Formula  System  Functional  Remark  Infrared intensity (per cell, field normal to the surface) [km/mol]
α-quartz SiO2(10-10) (7.6 vicinal silanols nm⁻²)  band of the bend of OH bonded to Si (one mode per cell) at the reacting site before the step O-H* + SiMe3(NMe2) → O-SiMe3* + HNMe2, 1.3 nm² supercell  rev-vdW-DF2  not checked against measurements  17